Simulation summary

r2SCAN with HSE06 band edges run on wurtzite ZnO (P6_3mc, No. 186), As replacing O (remark: further charges may be stable) finished: unpaired electrons (charge +3) = 0.00, unpaired electrons (charge +1) = 2, unpaired electrons (charge 0) = 1, unpaired electrons (charge -1) = 0.00
r2SCAN run on rock salt YS (110), terminated by YS over YS finished: tensile surface stress averaged over directions = 1.2 N/m